Calculated properties

We ran LDA on Ca2 Cd1 Sr1 in P4mm and found that its density of electronic states g(E) within roughly 0.2 eV on either side of the Fermi level is 0.948 states/eV per atom.
We ran PBEsol on M'-YTaO4 in P2/c (-0.5% biaxial strain in the (010) plane) and found that its static dielectric constant is 16.
When ordered PbGe₁.₅Si₁.₅ in Pm is calculated with PBEsol, the V/N is 25 A^3/atom.
When Al5N2P2As in Imm2 is calculated with r2SCAN+D4, the lowest zone-center optical phonon frequency (negative if imaginary) is 94.99 cm^-1, the average ε_∞ is 7.094 and the direction-averaged n(0) is 2.663.
We ran optB88-vdW on Hf1 Mg1 Rh4 Zn2 in P4/mmm and found that its density of electronic states g(E) within roughly 0.2 eV on either side of the Fermi level is 0.359 states/eV per atom.
We ran PBEsol on Cr1 F5 Rb2 in P4/mmm and found that its largest on-site spin moment is 2.459 μ_B.
We ran rev-vdW-DF2 on TiSi (titanium monosilicide) in P4/mmm and found that its density of electronic states g(E) within roughly 0.2 eV on either side of the Fermi level is 0.505 states/eV per atom and its average band velocity magnitude at E_F is 4.959 10⁵ m/s.
We ran rVV10 on S4 Se2 V2 Zr1 in P-3m1 (-0.75% biaxial strain in the (0001) plane) and found that its density of electronic states g(E) within roughly 0.2 eV on either side of the Fermi level is 0.416 states/eV per atom, its degree of spin polarisation around E_F is 75.40 %, its largest on-site spin moment is 1.092 μ_B, its strain energy is 0.932 meV per atom and its direction-averaged in-plane stress σ_ip (positive for tension) is -1.041 GPa.